DFT results

Task: estimate the r2SCAN on r2SCAN+rVV10 geometries result for an M-phase (P21/c) HfO<sub>2</sub> (001) film with 6 layers of metal ions and vacuum on both sides (2x1 cell, bare film, Mg-doped at 1 Hf sites with 1 O vacancy, cell area 53 Å², dopants in the 2nd cation layer) (remark: the same calculation in r2SCAN+rVV10 missed its lab check).
Answer: segregation energy from the film center, negative if favorable -0.943 eV per Mg